First-principles data

RPBE ΔSCF on r²SCAN+rVV10 geometries run on Ir(111) (clean surface), C atom (in C4H10NSi; bonded to 3 H and C; one of 2 alike) of reacted SiH3(NEt2) (split into C4H10NSi (on Ir) and 3 × H (on Ir)), coverage 0.98 per nm² (remark: its lab check passed, but had no case like this; other products may be lower; the hole is probably overscreened in this small cell; a charge-transfer final state, so the main line may lie higher) finished: C 1s core-level binding energy relative to EF (calibrated against one experimental peak) = 284.70 eV
PBEsol ΔSCF on r²SCAN+rVV10 geometries run on dehydrated amorphous SiO2 with strained, exposed Si sites and 1.4 free OH/nm², C atom (bonded to 3 H and C) of intact adsorbed butanal, coverage 0.69 per nm² (remark: its lab check passed, but had no case like this; one small patch, and a learned potential made the glass; the surface is metastable, as it has a lower form; at best metastable, as a reacted form is lower) finished: carbon 1s ionisation energy referred to the adsorbate-free surface's vacuum level after calibration against a single measured line = 291.12 eV
PBEsol ΔSCF on r²SCAN+rVV10 geometries run on Cu(100) (clean surface), C atom (in C2H6N; bonded to 3 H and N; one of 2 alike) of the adsorbed product of the step SiMe3(NMe2) → SiMe3* + NMe2*, coverage 0.99 per nm² (remark: its lab check passed, but had no case like this; the product may have lower forms) finished: C 1s core-level binding energy relative to EF (calibrated against one experimental peak) = 284.95 eV
PBEsol ΔSCF on r²SCAN+rVV10 geometries run on hydroxylated monoclinic HfO2(-111) surface (2.3 terminal OH/nm², 2.3 bridging OH/nm²), C atom (in C2F3O2; bonded to 2 O and C) of the adsorbed product of the step OH* + CF3COOH → O2CCF3* + H2O, coverage 0.76 per nm² (remark: its lab check passed, but had no case like this; the product may have lower forms; less sure, as electrons probably drifted into a level that the hole pulls down) finished: carbon 1s ionisation energy referred to the adsorbate-free surface's vacuum level after calibration against a single measured line = 293.99 eV
r²SCAN ΔSCF on r²SCAN+rVV10 geometries run on bare Si(100) in the p(2×2) buckled-dimer reconstruction, C atom (in C6H7; bonded to H and 2 C; one of 4 alike) of reacted Pt(MeCp)Me3 (split into C8H13Pt (on Si) and CH3 (on Si)), coverage 0.85 per nm² (remark: its lab check passed, but had no case like this; other products may be lower; less sure, as electrons probably drifted into a level that the hole pulls down) finished: carbon 1s ionisation energy referred to the adsorbate-free surface's vacuum level after calibration against a single measured line = 289.36 eV
r²SCAN ΔSCF on r²SCAN+rVV10 geometries run on Rh(111) (clean surface), C atom (in C4MoO4; bonded to O and Mo, and to 3 Rh of the surface) of reacted Mo(CO)6 (split into C4MoO4 (on Rh) and 2 × CO (on Rh)), coverage 1.01 per nm² (remark: its lab check passed, but had no case like this; other products may be lower) finished: C 1s core-level binding energy relative to EF (calibrated against one experimental peak) = 285.28 eV
r²SCAN ΔSCF on r²SCAN+rVV10 geometries run on Ru(0001) (clean surface), C atom (bonded to 2 H and 2 C; one of 2 alike) of intact adsorbed Ru(EtCp)2, coverage 0.99 per nm² (remark: its lab check passed, but had no case like this; at best metastable, as a reacted form is lower) finished: C 1s core-level binding energy relative to EF (calibrated against one experimental peak) = 285.10 eV
PBEsol ΔSCF on r²SCAN+rVV10 geometries run on clean RuAl(110) surface, C atom (bonded to H, 2 C and Ru; C-C 1.42 to 1.43 Å, C-Ru 2.22 Å; one of 3 alike) of intact adsorbed Ru(EtCp)2, coverage 1.00 per nm² (remark: its lab check passed, but had no case like this; partly dissociated, with a bond stretched by over 18%; at best metastable, as a reacted form is lower; a charge-transfer final state, so the main line may lie higher) finished: C 1s core-level binding energy relative to EF (calibrated against one experimental peak) = 284.93 eV
RPBE ΔSCF on r²SCAN+rVV10 geometries run on bare CoSi2(111), ending in a Si-Co-Si trilayer, C atom (in C4H10Ga; bonded to 3 H and C; one of 2 alike) of reacted GaEt3 (split into C4H10Ga (on Co and Si) and C2H5 (on Si)), coverage 0.91 per nm² (remark: its lab check passed, but had no case like this; other products may be lower) finished: C 1s core-level binding energy relative to EF (calibrated against one experimental peak) = 284.07 eV
r²SCAN ΔSCF on r²SCAN+rVV10 geometries run on β-Si3N4 (0001) facet functionalized with NH2 at 6.0/nm² and NH at 6.0/nm², C atom (in C8H11O2Si; bonded to 3 H and O; one of 2 alike) of the adsorbed product of the step N-H* + SiPh(OMe)3 → N-SiPh(OMe)2* + MeOH, coverage 0.67 per nm² (remark: its lab check passed, but had no case like this; the product may have lower forms) finished: carbon 1s ionisation energy referred to the adsorbate-free surface's vacuum level after calibration against a single measured line = 290.69 eV
HSE06 ΔSCF on r²SCAN+rVV10 geometries run on hydroxylated (0001) slab of wurtzite ZnO (bridging OH: 5.6 nm⁻²), C atom (in C2F3O2; bonded to 2 O and C) of the adsorbed product of the step OH* + CF3COOH → O2CCF3* + H2O, coverage 0.92 per nm² (remark: its lab check passed, but had no case like this; the slab has an unscreened polarization field; the slab's own field lowers the top's lines by roughly 0.2 eV against the substrate's; the product may have lower forms; less sure, as electrons probably drifted into a level that the hole pulls down) finished: carbon 1s ionisation energy referred to the adsorbate-free surface's vacuum level after calibration against a single measured line = 292.61 eV
HSE06 ΔSCF on r²SCAN+rVV10 geometries run on adsorbate-free In2O3(111) in the bixbyite structure, C atom (in C3H9Si; bonded to 3 H and Si; one of 3 alike) of reacted SiMe3Cl (split into C3H9Si (on O) and Cl (on In)), coverage 0.56 per nm² (remark: its lab check passed, but had no case like this; other products may be lower) finished: carbon 1s ionisation energy referred to the adsorbate-free surface's vacuum level after calibration against a single measured line = 288.75 eV